With PBE, we obtain for a sheet of HfTiS6 (+1% biaxial strain in its plane) (remark: doubtful) an EA of 5.18 eV.